Calculated properties

Calculations on the band of the bend of CH bonded to two C and Ru (mixed with the C-C stretch of CH bonded to two C and Ru; the 2nd highest in wavenumber of 3 such; 3 modes per cell) at the reacting site before the step O-H* + O-Ru(EtCp)* → (O)2Ru* + EtCpH (earlier: Ru(EtCp)(dmpd) binds at O-H and loses dmpd as Hdmpd; dmpd = 2,4-dimethylpentadienyl) on a-SiO2 with 4.1 surface OH sites per nm² (in-plane cell area of 1.5 nm²) with rev-vdW-DF2 (remark: not checked against measurements; one small patch, and a learned potential made the glass) yield an integrated IR absorption intensity per cell, polarised along the surface normal of 27 km/mol.